Calculations on the point defect La(Ba) in Ba2TiSnO6 in No. 38 (1 out of 6) with AM05 yield a theoretical maximum bandgap in the neighbourhood of the Fermi energy of 2.133 eV and a theoretical HOMO-LUMO gap of 0.000 eV.
Calculations on the HfZr4N (110) surface in No. 2 (7.4 Å thin film) with HSE06 hybrid DFT yield a theoretical band-gap energy of 0.00 eV.
Calculations on the point defect P(S) in MoSTe in No. 187 (1 out of 8) with rev-vdW-DF2 (remark: doubtful) yield a net μ_spin per cell of 0.246 Bohr magnetons and a maximum site-projected spin moment of 0.027 Bohr magnetons.
With PBEsol+DMFT, we obtain for TaFeAs in P-62m a theoretical band-gap energy of 0.00 eV.
With r2SCAN meta-GGA, we obtain for C substituting for N in Co4N in Pm-3m (1 in 8) a ΔE_sub of 0.78 eV.
With DFT (PBEsol), we obtain for Ca2Zn3Al in No. 8 a DOS within ~0.2 eV of EF of 0.468 states/eV per atom, a Voigt–Reuss–Hill shear modulus of 32.13 GPa, an isotropic Young's modulus in the Voigt–Reuss–Hill (VRH) scheme of 80.04 GPa, a Poisson's ratio (Voigt–Reuss–Hill average) of 0.246, an aggregate compressional wave velocity VP of 4.832 km/s and a transverse sound velocity vt of the polycrystalline aggregate of 2.806 km/s.
Calculations on the point defect O(F) (5-fold site) in CsAgF3 in No. 140 (with 16.7% oxygen) with r2SCAN meta-GGA yield a mean dopant–nearest-neighbour distance of 1.995 angstrom and an atomic volume change ΔΩ/Ω0 of -0.282 %.
Calculations on the Zr3RuRh2 (10-10) surface in No. 164 (11.9 Å thin film) with DFT-LDA yield a DOS within ~0.2 eV of EF of 0.826 states/eV per atom.
Calculations on the neutral point defect Ga(Sn) (site 2 of 2) in Pt12GaSn3 in No. 123 (32-atom simulation cell, with respect to the elemental phases) with r2SCAN meta-GGA yield a formation energy of -0.21 eV.
With HSE06 hybrid DFT, we obtain for the InBi3Te4 (100) surface in No. 139 (6.4 Å thin film) (remark: doubtful) a DOS within ~0.2 eV of EF of 0.639 states/eV per atom.
Calculations on Hf2Ta2TeS3Se4 in No. 8 with r2SCAN+D3(BJ) yield an average distance from S to its 3 nearest neighbors of 2.497 angstrom and an average distance from Te to its 3 nearest neighbors of 2.821 angstrom.
Calculations on the SrI2-type EuI2 (010) surface (14.8 Å thin film) with HSEsol yield a net magnetic moment μ of 2.33 μB/atom.
Calculations on RuAuZn2 in No. 123 with DFT (PBEsol) yield a DOS within ~0.4 eV of EF of 0.420 states/eV per atom.
With r2SCAN meta-GGA, we obtain for a film, in (001) orientation, of LaAu (roughly 9 angstroms thick) a DOS within ~0.2 eV of EF of 0.981 states/eV per atom.
With DFT (PBEsol), we obtain for C3Sn3Si2 in No. 8 an electron effective mass m* of 0.61 m_e.
Calculations on Hg substituting for Au in AuZnGe in F-43m (1 in 8) with SOGGA11 yield a DOS within ~0.4 eV of EF of 0.271 states/eV per atom.
With HSE06 hybrid DFT, we obtain for MoPd7 in No. 69 a DOS within ~0.4 eV of EF of 0.616 states/eV per atom.
With HISS, we obtain for the Fr2MgF4 (100) surface in No. 139 (10.5 Å thin film) (remark: doubtful: it includes the strain energy of another functional's geometry) a surface energy σ of 0.31 J/m².
With HSE06 hybrid DFT, we obtain for a film, in (10-10) orientation, of Hf2Mn3Fe (thickness ≈ 12 Å, indices referred to the ordered cell) a DOS within ~0.2 eV of EF of 0.323 states/eV per atom, a spin polarisation near the Fermi level of 11.84 % and a maximum site-projected spin moment of 3.859 Bohr magnetons.
With rMS-RPBEl, we obtain for the Sc2FeAg (110) surface in No. 123 (4.4 Å thin film) (remark: doubtful: it includes the strain energy of another functional's geometry) a surface energy σ of 1.33 J/m².
Calculations on Sc3SbSe2 in No. 15 with r2SCAN meta-GGA yield a formation energy from the elements of -1.58 eV per atom.
With HSE06 hybrid DFT, we obtain for the (010) surface of HfCo6Ga5 in Cmmm (12.2 Å film) a maximum site-projected spin moment of 1.829 Bohr magnetons.
Calculations on BaPdGe in No. 198 with HISS yield a DOS within ~0.4 eV of EF of 0.242 states/eV per atom.
Calculations on the point defect As(N) (3-fold site) in W2N3 in No. 194 (1 out of 24) with r2SCAN+rVV10 yield a ΔE_sub of -0.19 eV.